First-principles data

Compound  Space group  Theory  Result
AgMgPt2O6  Cmmm  r²SCAN shifted to the HSE06 gap  refractive index at 589 nm (along a) 2.82; refractive index at 589 nm (along b) 2.92; refractive index at 589 nm (along c) 2.72
YOsH5  Cmcm  r²SCAN shifted to the HSE06 gap  refractive index at 589 nm (along a) 2.75; refractive index at 589 nm (along b) 2.75; refractive index at 589 nm (along c) 3.23
LiSiS2  P2/m  r²SCAN shifted to the HSE06 gap  refractive index at 589 nm (perpendicular to the ab plane) 2.22; refractive index at 589 nm (along b) 2.40; refractive index at 589 nm (along a) 2.46
CdBeS2  Pna2_1  r²SCAN shifted to the HSE06 gap  refractive index at 589 nm (along a) 2.34; refractive index at 589 nm (along b) 2.40; refractive index at 589 nm (along c) 2.39